Calculated properties

In5GaNAs5 in P1, neutral Ga-on-In antisite (site 5 of 5), 24-atom cell, from the pure elements | r²SCAN+rVV10 | formation energy -0.3 eV
monoclinic Al2ScB3N6 in Cm, neutral native boron interstitial (B_i), relative to the pure elements, supercell of 36 atoms | HSE (remark: doubtful: it includes the strain energy of another functional's geometry) | formation energy 0.6 eV
monoclinic BiSBr in P21/m, neutral sulfur-site vacancy (VS), relative to the pure elements, supercell of 24 atoms | HSE06+D3(BJ) (remark: doubtful: it includes the strain energy of another functional's geometry) | formation energy 1.8 eV
monoclinic SrBaSiO4 in P21/m, neutral oxygen-site vacancy (VO) (site 2 of 3), relative to the pure elements, supercell of 56 atoms | r²SCAN | formation energy 6.2 eV
MnCo7 in P4/mmm, neutral Mn vacancy, 32-atom cell, Co-rich | GGA-PBEsol (remark: doubtful) | formation energy 2.2 eV
rhombohedral ZrAl2PbO6 in R3, neutral zirconium-on-aluminum antisite defect (ZrAl) (site 1 of 2), relative to the pure elements, supercell of 70 atoms | MACE-MPA-0 (machine-learned potential) | formation energy -0.5 eV
tetragonal AlGa3Ir4Ca2 in P-4m2, neutral calcium-site vacancy (VCa), relative to the pure elements, supercell of 30 atoms | r²SCAN | formation energy 4.2 eV
cubic TaAlPb2O6 in Fm-3m, neutral lead-site vacancy (VPb), relative to the pure elements, supercell of 30 atoms | MACE-MPA-0 (machine-learned potential) | formation energy 3.4 eV
tetragonal Al5Fe in I4/mcm, neutral aluminum-site vacancy (VAl) (2-fold site), supercell size: 24 atoms, chemical potential limit: Al-rich | TM (remark: doubtful: it includes the strain energy of another functional's geometry) | formation energy 2.3 eV
In6P3As2Sb in P1, neutral P-on-As antisite (site 1 of 2), 36-atom cell, from the pure elements | GGA-PBEsol | formation energy 0.0 eV
rhombohedral Mn3ZnO7 in R-3, neutral manganese-on-zinc antisite defect (MnZn), relative to the pure elements, supercell of 44 atoms | r²SCAN (remark: not the ground state) | formation energy -0.7 eV
orthorhombic GaCuZr in Imm2, neutral copper-on-gallium antisite defect (CuGa), relative to the pure elements, supercell of 24 atoms | SevenNet-0 (machine-learned potential) | formation energy 0.9 eV